Calculated properties

Q: What does rSCAN give for intermetallic GaAl(10-10) surface [R-3m] (10.1 Å film)?
A: The work function is 4.23 eV.

Q: What does GGA-PBE give for the neutral Cu_i defect in hafnium zirconium titanium oxide (HfZr2TiO8) [I-4] (24-atom cell, from the pure elements)?
A: The formation energy is 4.44 eV.

Q: What does RPBE give for the P_Ge defect (site 9 of 15) in tin germanide (SnGe15) [Cm] (1 in 30) (remark: doubtful)?
A: The density of states within about 0.4 eV of the Fermi level is 0.142 states/eV per atom.

Task: estimate the PBE+D3(BJ) result for the neutral V_P defect (next to 1 Ga and 3 In) in GaIn2P2Sb [P3m1] (24-atom cell) (remark: doubtful: the moment doesn't fit the electron count, so bands are partly filled on this k-mesh).
Answer: net spin moment of the cell 0.725 μB and largest spin moment on one atom 0.155 μB

Task: estimate the r²SCAN result for the Cl_O defect (next to 1 Fe and 1 Nb) in barium iron niobium oxide (Ba2FeNbO6) [P4/mmm] (8.33% Cl) (remark: not the ground state).
Answer: lattice constant a 4.028 Å, lattice constant c 9.152 Å, mean distance from the doped site to its 2 nearest neighbours 2.623 Å and change in volume per atom 10.44 %

Task: estimate the EAM (force field) result for intermetallic Au2Ag(010) surface [Immm] (8.2 Å film).
Answer: surface energy 1.03 J/m²

Q: What does r²SCAN give for La substituting for Th in ThIr2 [Fd-3m] (1 in 8)?
A: The lattice constant a is 7.678 Å, the mean distance from the doped site to its 16 nearest neighbours is 3.224 Å and the change in volume per atom is 0.160 %.

Q: What does HSE03 give for the (100) surface of Ge2Si [I-4m2] (8.0 Å film, hydrogen-capped)?
A: The theoretical band gap is 1.72 eV.